SrBe4O5 (Pnna, orthorhombic) / DFT (r2SCAN) / mean atomic volume: 9.1 A^3/atom
BaMg2Si2 (I4/mmm) / DFT (r2SCAN) / G: 45 GPa / elastic modulus (E): 106 GPa
Cs2HfTe3 (Cmcm), (001) surface / r2SCAN+rVV10 / E_surf: 0.31 J/m2
BiGeTe3 (P-31m) / r2SCAN with spin-orbit coupling / electronic band gap (r2SCAN meta-GGA, SOC included): 0.00 eV
Cs2PtTe2 (C2/m, monoclinic) / hybrid DFT (HSE06) / computed smallest valence-to-conduction band separation at the same k-point: 2.35 eV / computed band gap including spin-orbit coupling: 1.74 eV
FeGe (P4/mmm, tetragonal), (212) surface plane / DFT (r2SCAN) (remark: perhaps lowered by a distortion) / E_surf: 0.32 J/m2
ordered Sr0.5Ca0.5CoSi (Pmma, orthorhombic) / DFT (r2SCAN) / density: 3.93 g/cc / E_compound − E_competing phases: 29 meV/atom / energy of cohesion: 4.22 eV atom⁻¹ / N(EF): 0.48 per eV per atom
Li2PoO4 (P4122), interstitial Cu / DFT (r2SCAN) / relaxation volume of one Cu interstitial: 15.8 Å^3 / difference in total cell magnetic moment (with minus without one interstitial Cu atom): 0.99 μB
Pd2RhSbTe2 (Pnma) / DFT (r2SCAN) / mean atomic volume: 21.0 A^3/atom
Pt7IrO15F (R3, rhombohedral) / HSEsol / density: 13.08 g/cc / E_compound − E_competing phases: 109 meV/atom
Rb2Hf3Te7 (P63/m), (0001) surface / r2SCAN+rVV10 (remark: may be polar) / E_surf: 0.56 J/m2
LaAlBr6 (P-1, triclinic) / r2SCAN+U, at the ground state's structure / estimated EC − E_5d(Ce³⁺): 0.82 eV
K15CuSi16O16N16 (P1, triclinic) / DFT (r2SCAN) / G: 50 GPa / elastic modulus (E): 129 GPa
NaTlF4 (P3, trigonal) / r2SCAN+rVV10 / G: 37 GPa / elastic modulus (E): 99 GPa
RhAl2 (I4/mmm, tetragonal) / DFT-PBEsol / density: 6.24 g/cc / E_compound − E_competing phases: 38 meV/atom / N(EF): 0.28 per eV per atom
LiCu2PSe4 (I-4, tetragonal) / HSE06+D3 / computed bandgap energy: 1.78 eV
ordered Mg0.4Cd0.2Zn0.4S (I-4m2, tetragonal) / hybrid DFT (HSE06) / computed smallest valence-to-conduction band separation at the same k-point: 3.39 eV / computed band gap including spin-orbit coupling: 3.37 eV
ordered CuGa0.5Al0.5Te2 (Pmn21, orthorhombic), hydrogen interstitial (H_{i}) / the study of a defect (r2SCAN, against HSE06's band edges) / defect formation energy E_f (EF at midgap, most favorable chemical potentials): 1.60 eV
Cs2RbAl2AsSe3 (Pnma, orthorhombic) / r2SCAN+rVV10 / K0: 20 GPa
Hf2Os3Ga2 (I4/mmm, tetragonal), (001) surface plane, slab: large / the study of adsorption in BEEF-vdW (on RPBE's structures) / standard deviation σ_BEEF of the binding energy of adsorbed CO: 0.46 eV
Mn4SiB4 (Immm, orthorhombic) / DFT (r2SCAN) / E_form: -0.36 eV atom⁻¹
Sc2TeI4 (Im-3m) / r2SCAN+rVV10 / K0: 20 GPa
ordered NaMo3Se1.5S1.5 (P31m, trigonal) / r2SCAN+rVV10 / K0: 50 GPa
ZrH2CO5 (P-1, triclinic) / a learned potential, on a structure that the potential relaxed and DFT didn't / volume of the MLFF-optimized structure without DFT optimization: 8.38 A^3/atom / MLFF formation energy E_form of the MLFF-optimised structure without DFT re-optimisation: -2.062 eV atom⁻¹ / ΔE_MLIP vs. competing phases (MLIP-relaxed, not DFT-relaxed): 72 meV/atom